amorphous form of InGaZnO4, O atom (neighbours Ga at 2.00 Å (which has 6 O), In at 2.17 Å (4 O), In at 2.21 Å (5 O), Ga at 2.23 Å (4 O); 2.57 Å from the defect) at an O vacancy holding one H (charge +1; as H on metal; the missing O was bonded to 2 In and 1 Ga; nearest metals Ga at 1.9 Å, In at 2.1 Å, In at 2.7 Å, In at 3.5 Å and In at 3.6 Å) by HSE06 on r²SCAN geometries (remark: such values missed their lab check; a learned potential made the glass) => ¹⁷O NMR quadrupolar coupling parameter C_Q 3.81 MHz, EFG asymmetry parameter η 0.40